First-principles data

- Ba2La2O5 [C2/m]: r2SCAN+SOC calculated bandgap energy 3.25 eV
- CsCl-type RhTi: hybrid DFT (HSE06) calculated bandgap energy 0.00 eV [measured: RhTi (phase not stated): band gap 0 eV (a metal, no gap)]